## 2H-AlP(101̄0) surface, 13.4 Å film
r²SCAN results
specific surface energy: 0.93 J/m²

## orthorhombic Hf₂TiC₃(010) surface (space group Immm), 4.5 Å film
r²SCAN results
remark: doubtful: it includes the strain energy of another functional's geometry
specific surface energy: 1.88 J/m²

## orthorhombic Ni₂GeSi(100) surface (space group Pmn2₁), 10.1 Å film
PBE results
remark: doubtful: it includes the strain energy of another functional's geometry
specific surface energy: 1.77 J/m²

## ZrSiO4 (space group F-43m), (110) surface, 11.7 Å film
PW91 results
remark: doubtful: it includes the strain energy of another functional's geometry
specific surface energy: 1.42 J/m²

## hexagonal Ni₃Sn(0001) surface, 8.5 Å film
PET-MAD-S 1.6 (machine-learned potential) results
specific surface energy: 1.65 J/m²

## monoclinic GeSiN₂O(001) surface (space group P2₁), 9.7 Å film
PBE results
specific surface energy: 1.44 J/m²

## orthorhombic VCoSi(010) surface (space group Pnma), 7.1 Å film
PET-OMat-S (machine-learned potential) results
specific surface energy: 2.84 J/m²

## rhombohedral CdSiN₂(112̄0) surface (space group R3m), 4.7 Å film
PET-MAD-S 1.6+D3(BJ) (machine-learned potential) results
specific surface energy: 1.06 J/m²

## half-Heusler ScNiSb(110) surface, 14.9 Å film
PBEsol results
specific surface energy: 1.60 J/m²

## monoclinic W₂Mo(100) surface (space group C2/m), 14.3 Å film
r²SCAN results
remark: doubtful: it includes the strain energy of another functional's geometry
specific surface energy: 3.95 J/m²

## zinc-blende AlAs (space group F-43m), (110) surface, 14.1 Å film
r²SCAN+D3(BJ) results
remark: doubtful: it includes the strain energy of another functional's geometry
specific surface energy: 1.01 J/m²

## AlNbO4 (space group Cmmm), (100) surface, 9.5 Å film
MACE-MPA-0 (machine-learned potential) results
specific surface energy: 1.59 J/m²

## orthorhombic Ta₂O₅(010) surface (space group Cmmm), 13.0 Å film
SevenNet-0 (machine-learned potential) results
specific surface energy: 0.61 J/m²

## bcc In(110) surface, 8.1 Å film
LDA (VWN) results
remark: doubtful: it includes the strain energy of another functional's geometry
specific surface energy: 0.47 J/m²
lab value: In (I4/mmm): mean surface energy 0.63 J/m² (generally measured just below the melting point)

## orthorhombic PtSn₄(001) surface (space group Ccce), 9.6 Å film
PBE results
remark: doubtful: it includes the strain energy of another functional's geometry
specific surface energy: 0.57 J/m²

## rhombohedral CaSrF₄(112̄0) surface (space group R3̄m), 5.9 Å film
PBEsol results
specific surface energy: 0.61 J/m²

## tetragonal Ti₂ZrCN₂(110) surface (space group I4mm), 8.7 Å film
LDA results
remark: doubtful: it includes the strain energy of another functional's geometry
specific surface energy: 1.74 J/m²

## cubic MgLaAuAl(110) surface (space group F4̄3m), 10.2 Å film
PET-OMat-S (machine-learned potential) results
specific surface energy: 0.69 J/m²

## TiSi3C4 (space group P3m1), (11-20) surface, 7.8 Å film
LDA results
remark: doubtful: it includes the strain energy of another functional's geometry
specific surface energy: 2.50 J/m²

## monoclinic YSc₅N₆(100) surface (space group C2/m), 13.8 Å film
PET-MAD-S 1.6 (machine-learned potential) results
specific surface energy: 1.60 J/m²

## B20-type MnGe(001) surface, 9.5 Å film
PBE results
specific surface energy: 1.30 J/m²

## orthorhombic WMoO₄(010) surface (space group Cmmm), 7.0 Å film
r²SCAN results
remark: doubtful: it includes the strain energy of another functional's geometry
specific surface energy: 1.41 J/m²

## orthorhombic PtPdGeSi(100) surface (space group Pmn2₁), 3.6 Å film
MACE-MPA-0 (machine-learned potential) results
specific surface energy: 0.89 J/m²

## tetragonal WO₃(100) surface (space group P4/ncc), 5.2 Å film
PBEsol results
specific surface energy: 0.87 J/m²

## tetragonal PtPd(110) surface (space group I4₁/amd), 9.8 Å film
rev-vdW-DF2 results
remark: doubtful: it includes the strain energy of another functional's geometry
specific surface energy: 2.19 J/m²

## rhombohedral PbSnSb₂(112̄0) surface (space group R3m), 6.2 Å film
LDA results
specific surface energy: 0.42 J/m²

## cubic AuBe(001) surface (space group P2₁3), 4.7 Å film
PET-MAD-S 1.6 (machine-learned potential) results
specific surface energy: 1.11 J/m²

## rutile MgF2 (space group P42/mnm), (001) surface, 10.7 Å film
PBEsol results
specific surface energy: 1.04 J/m²

## C49 TiSi₂(001) surface, 3.6 Å film
revPBE results
remark: doubtful: it includes the strain energy of another functional's geometry
specific surface energy: 1.56 J/m²

## orthorhombic BC₂N(110) surface (space group P222₁), 12.8 Å film
MS2 results
remark: doubtful: it includes the strain energy of another functional's geometry
specific surface energy: 3.44 J/m²

## monoclinic AlAsN₂O(010) surface (space group Cc), 8.7 Å film
PBEsol results
specific surface energy: 1.56 J/m²

## rhombohedral In₂Al₃As₅(112̄0) surface (space group R3m), 4.1 Å film
PBEsol results
specific surface energy: 0.55 J/m²